With PBE, we obtain for Sr2ZnP2 (No. 187) a ΔE_f of -0.8 eV per atom. As measured, LiSH (phase not stated) has a formation enthalpy of -254.4 kJ/mol. With r²SCAN, we obtain for LiSH (No. 9) a ΔE_f of -0.9 eV per atom.